Calculations on Li4SiSb3 (Im-3m) with r2SCAN meta-GGA yield a minimum ħω_p over polarizations of 8.90 eV, a second-largest principal plasma energy ħω_p as a fraction of the largest of 1, a flat-surface solar absorptance of 6 %, a daylight transmittance at a film thickness of 10 nm of 40 %, a −Re(ε)/Im(ε) at a wavelength of 532 nm of 9.04 and an optical reflectance for 532 nm light of 95 %.
Calculations on W6O15N (Pm) (wavelength: 555, thickness: 200) with r2SCAN meta-GGA yield a minimum ħω_p over polarizations of 0.77 eV, a second-largest principal plasma energy ħω_p as a fraction of the largest of 0.62, a transparency bandwidth above the lowest plasmon energy of 1.07 eV, an optical reflectance for 555 nm light of 20 %, a −Re(ε)/Im(ε) at a wavelength of 555 nm of 0.00 and a CIE 1976 lightness (L*) of 54.
With r²SCAN+rVV10, we obtain for K3C4S (R-3m) a minimum ħω_p over polarizations of 0.10 eV, a second-largest principal plasma energy ħω_p as a fraction of the largest of 1, a flat-surface solar absorptance of 67 %, a daylight transmittance at a film thickness of 10 nm of 91 %, a −Re(ε)/Im(ε) at a wavelength of 1064 nm of 2.54 and an optical reflectance for 1064 nm light of 61 %.
With r²SCAN+D4, we obtain for 1T-TiSe2 (P-3m1) a minimum ħω_p over polarizations of 0.53 eV, a second-largest principal plasma energy ħω_p as a fraction of the largest of 1, a flat-surface solar absorptance of 58 %, a −Re(ε)/Im(ε) at a wavelength of 633 nm of 0.24, an optical reflectance for 633 nm light of 49 % and a reflectance difference between polarizations at 633 nm of 33 points.
With r2SCAN meta-GGA, we obtain for AuZn2 (Pnma) (wavelength: 633, thickness: 10) a minimum ħω_p over polarizations of 6.79 eV, a second-largest principal plasma energy ħω_p as a fraction of the largest of 0.90, an optical reflectance for 633 nm light of 72 %, a −Re(ε)/Im(ε) at a wavelength of 633 nm of 0.90, a CIE 1976 lightness (L*) of 82 and a redness (a*) of 7.
Calculations on Sc3HfN4 (Pm-3m) (wavelength: 633, thickness: 10) with r2SCAN meta-GGA yield a minimum ħω_p over polarizations of 5.08 eV, a second-largest principal plasma energy ħω_p as a fraction of the largest of 1, a transparency bandwidth above the lowest plasmon energy of 0.73 eV, an optical reflectance for 633 nm light of 2 %, a −Re(ε)/Im(ε) at a wavelength of 633 nm of 0.00 and a CIE 1976 lightness (L*) of 35.
With r2SCAN meta-GGA, we obtain for Tl2NbS2 (P6_3/mmc) a minimum ħω_p over polarizations of 2.41 eV, a second-largest principal plasma energy ħω_p as a fraction of the largest of 1, a flat-surface solar absorptance of 44 %, a daylight transmittance at a film thickness of 10 nm of 54 %, a −Re(ε)/Im(ε) at a wavelength of 633 nm of 0.48 and an optical reflectance for 633 nm light of 45 %.
Calculations on U2Mo2C3 (C2/m) (wavelength: 633, thickness: 10) with DFT (PBEsol) yield a minimum ħω_p over polarizations of 1.93 eV, a second-largest principal plasma energy ħω_p as a fraction of the largest of 0.89, an optical reflectance for 633 nm light of 56 %, a −Re(ε)/Im(ε) at a wavelength of 633 nm of 0.00, a CIE 1976 lightness (L*) of 79 and a redness (a*) of 0.00.
Calculations on LiMg4HgSi (P4/mmm) (wavelength: 200, thickness: 10) with r2SCAN meta-GGA yield a minimum ħω_p over polarizations of 3.17 eV, a second-largest principal plasma energy ħω_p as a fraction of the largest of 1, an optical reflectance for 200 nm light of 71 %, a −Re(ε)/Im(ε) at a wavelength of 200 nm of 2.22, a CIE 1976 lightness (L*) of 78 and a redness (a*) of 4.
With r2SCAN meta-GGA, we obtain for Ba7Bi8O24 (R32) a minimum ħω_p over polarizations of 2.63 eV, a second-largest principal plasma energy ħω_p as a fraction of the largest of 1, a flat-surface solar absorptance of 66 %, a daylight transmittance at a film thickness of 10 nm of 86 %, a −Re(ε)/Im(ε) at a wavelength of 633 nm of 0.00 and an optical reflectance for 633 nm light of 6 %.
With r2SCAN meta-GGA, we obtain for Li3GaGe2 (Cmcm) (wavelength: 633, thickness: 10) a minimum ħω_p over polarizations of 3.26 eV, a second-largest principal plasma energy ħω_p as a fraction of the largest of 0.36, an optical reflectance for 633 nm light of 57 %, a −Re(ε)/Im(ε) at a wavelength of 633 nm of 0.08, a CIE 1976 lightness (L*) of 81 and a redness (a*) of -1.
Calculations on LiZrSe2 (I41/amd) (wavelength: 555, thickness: 200) with DFT (PBEsol) yield a minimum ħω_p over polarizations of 1.96 eV, a second-largest principal plasma energy ħω_p as a fraction of the largest of 1, a transparency bandwidth above the lowest plasmon energy of 0.00 eV, an optical reflectance for 555 nm light of 26 %, a −Re(ε)/Im(ε) at a wavelength of 555 nm of 0.00 and a CIE 1976 lightness (L*) of 59.
Calculations on CsRb8AuO (Cmcm) (wavelength: 633, thickness: 10) with r2SCAN meta-GGA yield a minimum ħω_p over polarizations of 1.52 eV, a second-largest principal plasma energy ħω_p as a fraction of the largest of 0.95, a transparency bandwidth above the lowest plasmon energy of 1.07 eV, an optical reflectance for 633 nm light of 49 %, a −Re(ε)/Im(ε) at a wavelength of 633 nm of 1.15 and a CIE 1976 lightness (L*) of 67.
With r2SCAN meta-GGA, we obtain for Ca3Sc4O8 (R-3m) a minimum ħω_p over polarizations of 3.53 eV, a second-largest principal plasma energy ħω_p as a fraction of the largest of 1, a flat-surface solar absorptance of 52 %, a daylight transmittance at a film thickness of 10 nm of 95 %, a −Re(ε)/Im(ε) at a wavelength of 633 nm of 0.55 and an optical reflectance for 633 nm light of 34 %.
With r2SCAN meta-GGA, we obtain for Nd3N2S (P-3m1) a minimum ħω_p over polarizations of 1.73 eV, a second-largest principal plasma energy ħω_p as a fraction of the largest of 1, a flat-surface solar absorptance of 59 %, a daylight transmittance at a film thickness of 10 nm of 83 %, a −Re(ε)/Im(ε) at a wavelength of 633 nm of 0.00 and an optical reflectance for 633 nm light of 14 %.
With r²SCAN+rVV10, we obtain for SrCuPH (P4/nmm) a minimum ħω_p over polarizations of 1.18 eV, a second-largest principal plasma energy ħω_p as a fraction of the largest of 1, a flat-surface solar absorptance of 60 %, a daylight transmittance at a film thickness of 10 nm of 65 %, a −Re(ε)/Im(ε) at a wavelength of 1064 nm of 4.13 and an optical reflectance for 1064 nm light of 65 %.
With r2SCAN meta-GGA, we obtain for ordered Sr0.5Ca0.5NiH3 (P4/nmm) a minimum ħω_p over polarizations of 3.63 eV, a second-largest principal plasma energy ħω_p as a fraction of the largest of 1, a flat-surface solar absorptance of 47 %, a daylight transmittance at a film thickness of 200 nm of 1 %, a −Re(ε)/Im(ε) at a wavelength of 555 nm of 0.00 and an optical reflectance for 555 nm light of 18 %.
Calculations on Sr3LaTiNb3O12 (R-3m) with r2SCAN meta-GGA yield a minimum ħω_p over polarizations of 4.09 eV, a second-largest principal plasma energy ħω_p as a fraction of the largest of 0.99, a flat-surface solar absorptance of 46 %, a daylight transmittance at a film thickness of 10 nm of 90 %, a −Re(ε)/Im(ε) at a wavelength of 633 nm of 1.32 and an optical reflectance for 633 nm light of 54 %.
With r2SCAN meta-GGA, we obtain for Ba7Bi6InO21 (R-3) a minimum ħω_p over polarizations of 2.41 eV, a second-largest principal plasma energy ħω_p as a fraction of the largest of 1, a flat-surface solar absorptance of 62 %, a daylight transmittance at a film thickness of 10 nm of 90 %, a −Re(ε)/Im(ε) at a wavelength of 633 nm of 0.00 and an optical reflectance for 633 nm light of 3 %.
Calculations on rock-salt InSe (Fm-3m) with r²SCAN+rVV10 yield a minimum ħω_p over polarizations of 6.66 eV, a second-largest principal plasma energy ħω_p as a fraction of the largest of 1, a flat-surface solar absorptance of 36 %, a daylight transmittance at a film thickness of 200 nm of 33 %, a −Re(ε)/Im(ε) at a wavelength of 555 nm of 0.00 and an optical reflectance for 555 nm light of 15 %.
Calculations on Sr4Ta3VO12 (R-3) with r2SCAN meta-GGA yield a minimum ħω_p over polarizations of 1.10 eV, a second-largest principal plasma energy ħω_p as a fraction of the largest of 1, a flat-surface solar absorptance of 73 %, a daylight transmittance at a film thickness of 200 nm of 8 %, a −Re(ε)/Im(ε) at a wavelength of 555 nm of 0.00 and an optical reflectance for 555 nm light of 9 %.
Calculations on Bi17Te2 (R-3m) with r²SCAN+rVV10 yield a minimum ħω_p over polarizations of 1.60 eV, a second-largest principal plasma energy ħω_p as a fraction of the largest of 0.97, a −Re(ε)/Im(ε) at a wavelength of 633 nm of 0.58 and a ⟨ε_2^inter⟩ (λ = 800–2500 nm) of 51.0.
With r2SCAN meta-GGA, we obtain for ZrTa3S8 (Pmma) a minimum ħω_p over polarizations of 0.67 eV, a second-largest principal plasma energy ħω_p as a fraction of the largest of 0.81, a flat-surface solar absorptance of 71 %, a −Re(ε)/Im(ε) at a wavelength of 1064 nm of 0.00, an optical reflectance for 1064 nm light of 26 % and a reflectance difference between polarizations at 1064 nm of 32 points.
Calculations on Ba2GaBi2P2 (Cccm) with r2SCAN meta-GGA yield a minimum ħω_p over polarizations of 0.77 eV, a second-largest principal plasma energy ħω_p as a fraction of the largest of 0.88, a flat-surface solar absorptance of 47 %, a daylight transmittance at a film thickness of 200 nm of 5 %, a −Re(ε)/Im(ε) at a wavelength of 555 nm of 0.00 and an optical reflectance for 555 nm light of 30 %.